Computed values

[DFT-LDA] ZrO2 (polar orthorhombic Pca2₁) doped with Cr on 12.5% of the cation sublattice and charge-balanced by vacancies on 3.12% of O sites, unstressed, one Zr28Cr4O62 special quasi-random structure, single-domain, long axis labelled 1, positive 3 along the polarization relative to the fluorite parent phase (remark: not checked against measurements): d33 = -2.3 pm/V, d31 = 1.4 pm/V, d32 = -3.5 pm/V, d15 = 0.4 pm/V, d24 = 10.7 pm/V, thin-film piezoelectric coefficient d33,f along c, substrate-clamped = -3.19 pm/V
[transition-state theory on HSE06-D3(BJ)//r2SCAN+rVV10] MoCl5-reacted AlN(0001) (N-H* → N-MoCl4*, HCl byproduct) with an initial termination of NH2 on 3/4 and NH3 on 1/4 of the top Al sites, H2 adsorbed, slab cell with a surface area of 1.00 nm² (remark: not checked against measurements; the polar slab has an unscreened field; the precursor's own reaction is doubtful): 250 °C rate constant for desorption as the intact molecule, as log10(k/s⁻¹) = 12.8, 350 °C rate constant for desorption as the intact molecule, as log10(k/s⁻¹) = 12.7, 450 °C rate constant for desorption as the intact molecule, as log10(k/s⁻¹) = 12.6
[ωB97M-V/SMD//B3LYP-D4 with no outer waters] aqueous [Ga(C6H5N3)(OH)(H2O)4]²⁺, octahedral, singlet, ligand bound by 1 ring N, protonated at ring N; ligand, in any protonation state: benzotriazole: E_HOMO = -9.454 eV, orbital energy of the possibly diffuse LUMO = 0.009 eV, continuum-model energy of solvation = -865.9 kJ/mol, μ (center-of-mass origin) = 15.57 D
[r2SCAN with semicore states] amorphous 5:1:6 indium-gallium-zinc oxide, O atom (bonded to 2 In and 1 Ga at 1.85 to 2.25 Å), pristine structure from quench run 1 (remark: such values missed their lab check; a learned potential made the glass): ¹⁷O quadrupole coupling constant (C_Q) = 4.67 MHz
[one-shot HSE06 on r2SCAN+rVV10 orbitals and geometries] M-phase (P21/c) HfO2 (-111) film with 6 layers of metal ions and vacuum on both sides, bare slab, 2 Sc_Hf + 1 V_O per 44 Å² cell, Sc in the 2nd cation layer (remark: the same calculation in r2SCAN+rVV10 missed its lab check): segregation energy from the film's middle (negative if favorable) = -0.07 eV per Sc
[r2SCAN+rVV10] a free-standing (100) film of 6 cation layers cut from monoclinic (P21/c) ZrO2, in-plane lattice relaxed, with areas as cut, bare (remark: not checked against measurements): mean nearest-neighbor cation–anion distance in cation layer 1 from the surface (two-face average) = 2.086 Å, mean nearest-neighbor cation–anion distance in cation layer 2 from the surface (two-face average) = 2.138 Å, mean nearest-neighbor cation–anion distance in cation layer 3 from the surface (two-face average) = 2.143 Å
[LAK on r2SCAN geometries] amorphous 10:1:1 indium-gallium-zinc oxide, In atom (neighbours O at 2.01, 2.10, 2.11 and 2.20 Å; H at 1.99 Å; nearest metal In at 3.06 Å; 1.99 Å from the defect) at an O vacancy holding two H (charge +2; as one H on metal and a hydroxyl; the missing O was bonded to 4 In; nearest metals In at 2.1 Å, In at 2.2 Å, In at 2.3 Å, In at 2.3 Å and In at 3.4 Å) (remark: such values missed their lab check, which had only other elements; a learned potential made the glass): ¹¹⁵In quadrupolar coupling constant C_Q = 210 MHz, η (EFG) = 0.51
[HSE06 (relaxed in HSE06) + transition-state theory with r2SCAN prefactors] interstitial H in amorphous In-Zn oxide (In:Zn = 1:5), 150-atom sample no. 2 (remark: a learned potential made the glass; the activation energy is too high, to judge by measurements): defect diffusivity at 100 °C in charge state +1, as log10(D in cm²/s) = -18.2, defect diffusivity at 200 °C in charge state +1, as log10(D in cm²/s) = -14.6, defect diffusivity at 300 °C in charge state +1, as log10(D in cm²/s) = -12.3, defect diffusivity at 400 °C in charge state +1, as log10(D in cm²/s) = -10.7
[HSE06 + Boltzmann transport with a constant mean free path] BaAuSn3 (space group I4mm), structure optimized with r2SCAN (remark: not checked against measurements): relative resistivity change in a transverse magnetic field (orbital effect, averaged over three axes, B times mean free path of 100 T nm) = 1.2 %, relative resistivity change in a transverse magnetic field (orbital effect, averaged over three axes, B times mean free path of 1000 T nm) = 22 %, three-axis-averaged longitudinal orbital magnetoresistance at Bλ = 100 T·nm = 0.34 %, three-axis-averaged longitudinal orbital magnetoresistance at Bλ = 1000 T·nm = 3.6 %
[r2SCAN on r2SCAN+rVV10 geometries] bare TiN (100) substrate, Ti atom (bonded to 4 Cl, and to N of the surface) of intact adsorbed TiCl4, adsorbate coverage of 0.86 per nm²: initial-state Bader charge of Ti (no core hole) = 1.76 e, net Bader charge of the core-ionized titanium atom, core-hole charge included = 1.40 e, change in adsorbate Bader electron population from the ground state to the core-hole state (overestimates electron transfer) = 1.28
[r2SCAN+rVV10] O-covered Ru(0001) at a coverage of 4.0 O atoms/nm², starting from the clean surface, A = 0.76 nm² per surface cell: broken back-bond count per simulation cell = 0.0
[scalar-relativistic PBE0] palladium–cadmium neutral-atom pair in isolation, lowest-energy state found, classical scattering from the repulsive branch, as a function of c.m. collision energy (remark: not checked against measurements): diffusion cross section at 100 eV = 5.26 Å², diffusion cross section at 300 eV = 3.37 Å², diffusion cross section at 1000 eV = 1.88 Å², diffusion cross section at 3000 eV = 1.04 Å²
[r2SCAN+rVV10] Si(110), with one H on each top Si atom, after replacing 0.8 H per nm² by F, 1.25 nm² cell: Q_Bader (mean) of added F bound to 1 Si = -0.89 e, ⟨d(F–Si)⟩ for added F bonded to 1 Si = 1.619 Å
[HSE06 hybrid DFT] rutile MgF2, S dopant on a F site (S_F) (remark: not checked against measurements): zero-phonon line (ZPL) for hole capture at q = -1 = 5.64 eV, Franck–Condon relaxation energy on hole trapping by the -1 charge state = 2.04 eV, average vibrational quantum for hole capture by a center of charge -1 = 47 meV, lower bound on the Huang–Rhys factor S for hole capture in charge state -1 = 43.7, classical hole capture barrier (q = -1) = 1.58 eV, Eem (radiative h⁺ capture, initial charge -1) = 3.59 eV
[r2SCAN+rVV10] (Mg, Si)-codoped w-AlN with Mg on 16.7% and Si on 16.7% of cation sites, (0001) film, -2% epitaxial strain, one Al32Mg8Si8N48 SQS supercell: density = 3.322 g/cm³, effective polar phonon frequency normal to the c axis = 687 cm-1, c-axis effective polar phonon wavenumber = 633 cm-1
[r2SCAN+rVV10] polar o-phase of Hf0.5Zr0.5O2 (space group Pca2_1) doped with V at 12.5% of cation sites and charge-balanced by vacancies on 3.12% of cation sites, σ = 0, single SQS configuration, Zr14Hf13V4O64 (remark: not checked against measurements): mean electronic dielectric constant = 5.15